[AM05] Ba2Sr2P2O (I4/mmm, tetragonal): volume = 28 Å³/atom
[r2SCAN+rVV10] Ni6SiAs (P4/mmm): volume = 11 Å³/atom
[r2SCAN meta-GGA] Nb5Pd (Cmmm, orthorhombic): volume = 17 Å³/atom
[r2SCAN meta-GGA] KLa2FeO6 (R-3, rhombohedral): volume = 14 Å³/atom
[PBEsol+DMFT] Ti3ZnGa3Ge2 (P-62m, hexagonal), on the lattice of Sc3ZnGa3Ge2: largest local d moment surviving at long times in the paramagnet = 0.304 Bohr magnetons, largest instantaneous d-shell magnetic moment = 1.712 Bohr magnetons, quasiparticle mass enhancement factor m*/m_b = 1.302
[r2SCAN meta-GGA] MgHgTh2N4 (Pmm2, orthorhombic): calculated band-gap energy = 0.0 eV
[vdW-DF2] CdI2-type NiO2, +1.6% uniaxial strain along [1-100], other dimensions held (remark: doubtful: it relaxed to a cell whose proportions differ from the given one's by over 8%; without LO-TO splitting): top zone-centre optical mode = 585 cm-1
[r2SCAN meta-GGA] Al2CO (R-3m), +3% biaxial strain in the (11-20) plane: volume = 10 Å³/atom